compound  symmetry  case  method  remark  result
PbZn3S2Se2  Cmm2  -  r²SCAN  -  hole effective mass mh* harmonically averaged over directions 0.767 mₑ
NbTaSc2O8  Pnc2, No. 30  at 12 GPa  r²SCAN  doubtful  hole effective mass mh* harmonically averaged over directions 0.911 mₑ
Ti2Al2O7  C2/c, No. 15  -  r²SCAN  doubtful  hole effective mass mh* harmonically averaged over directions 2.890 mₑ
AlFeNaH6  P312, No. 149  +1.5% (0001) biaxial strain, out-of-plane dimension fixed  r²SCAN  doubtful  hole effective mass mh* harmonically averaged over directions 6.587 mₑ
scheelite SrWO4  I41/a  +1.5% shear strain between [001] and [100]  GGA-PBEsol  doubtful  hole effective mass mh* harmonically averaged over directions 2.404 mₑ
NbSr2AlO6  P4/mmm, No. 123  -  GGA-PBEsol  doubtful  hole effective mass mh* harmonically averaged over directions 1.219 mₑ
As4SO7  P-1, No. 2  -  r2SCAN+D3(BJ)  -  hole effective mass mh* harmonically averaged over directions 1.663 mₑ
MoH3F3  R3m, No. 160  at 12 GPa  rev-vdW-DF2  -  hole effective mass mh* harmonically averaged over directions 1.472 mₑ
thiophosphoryl trifluoride  Pmn21, No. 31  -  vdW-DF-cx  -  hole effective mass mh* harmonically averaged over directions 2.422 mₑ
LiNb13O33  C2/m  +1.5% shear strain between [100] and [010]  r²SCAN  doubtful: the cells may differ in a second way, such as a distortion that only some of them made, so their differences needn't come from the stated change  hole effective mass mh* harmonically averaged over directions 7.732 mₑ; elastic strain energy 0.127 meV per atom
high-temperature WLa2O6  -  -  rev-vdW-DF2  -  hole effective mass mh* harmonically averaged over directions 3.692 mₑ
carbon disulphide  Cmce, No. 64  at 1 GPa  MS1  -  hole effective mass mh* harmonically averaged over directions 1.232 mₑ
C4F6  R-3m, No. 166  at 4.5 GPa  LDA  doubtful  hole effective mass mh* harmonically averaged over directions 5.896 mₑ
Ag2MgSiO4  I-4  -  WC  doubtful  hole effective mass mh* harmonically averaged over directions 2.272 mₑ
CaLaAuSSe2  Cmcm  at 6 GPa  GGA-PBEsol  -  hole effective mass mh* harmonically averaged over directions 0.485 mₑ
scheelite-type calcium molybdate  I41/a, No. 88  +2.25% shear deformation between [110] and [001]  vdW-DF2  -  hole effective mass mh* harmonically averaged over directions 2.359 mₑ; elastic strain energy 0.752 meV per atom; σ_shear 0.768 GPa
CdPbSe2  Amm2, No. 38  -  TASK  doubtful: the gap is so narrow that the bands may be inverted  hole effective mass mh* harmonically averaged over directions 0.179 mₑ
PbBaTe2  P4/mmm, No. 123  -  LDA  doubtful  hole effective mass mh* harmonically averaged over directions 0.385 mₑ
Ba2In2O5  Ima2  +1% biaxial strain in the (001) plane  GGA-PBEsol  doubtful  hole effective mass mh* harmonically averaged over directions 0.720 mₑ
In2Na2S3Te  C2, No. 5  keeping the Ag2In2S3Te lattice  GGA-PBEsol  -  hole effective mass mh* harmonically averaged over directions 0.551 mₑ
cesium hexafluoroplatinate(IV)  Fm-3m, No. 225  keeping the Cs2NiF6 lattice  GGA-PBEsol  doubtful  hole effective mass mh* harmonically averaged over directions 9.044 mₑ
C4H9NO4Se  Pc, No. 7  -  LDA  -  hole effective mass mh* harmonically averaged over directions 2.308 mₑ
uranyl difluoride  R-3m, No. 166  -  r²SCAN  -  hole effective mass mh* harmonically averaged over directions 4.020 mₑ
TaLaBa2O6  R-3, No. 148  -1.5% (11-20) biaxial strain  GGA-PBEsol  doubtful: the cells may differ in a second way, such as a distortion that only some of them made, so their differences needn't come from the stated change  hole effective mass mh* harmonically averaged over directions 1.392 mₑ; elastic strain energy 3.714 meV per atom; ⟨σ∥⟩ (tension positive) -2.790 GPa